Formula  Space group  Method  Result
(N2H6)(AsF3)F2  Ama2  r2SCAN+rVV10  theoretical least direct gap 5.73 eV
Ca2CuP2  C2/m  r2SCAN meta-GGA  absorption of a small sphere in water (400 to 700 nm) 9.2 μm²/μm³; absorption of a small sphere in water (700 to 1350 nm) 2.1 μm²/μm³
AuSbI4  C2/c  r2SCAN+rVV10  theoretical least direct gap 2.30 eV; theoretical band gap with spin-orbit coupling 1.86 eV
FrK2PdF5  P4/mbm  r2SCAN meta-GGA  formation energy -2.5 eV/atom
YHfIn6  P4/mmm  r2SCAN meta-GGA  interband ε2 (3 eV) 13; interband ε2 (5 eV) 8.2
RbKMnCl4  P21/m  HSE06 hybrid DFT  theoretical least direct gap 5.31 eV
Ni7Pt4Ge  Cm  r2SCAN meta-GGA  resistivity times mean free path along worst axis 19.3 ×10⁻¹⁶ Ω m²; spin polarisation of current 37 %
Ag8Au3  C2/m  r2SCAN meta-GGA  reflectance (450 nm) 74 %; reflectance (550 nm) 93 %; reflectance (633 nm) 94 %; reflectance (650 nm) 95 %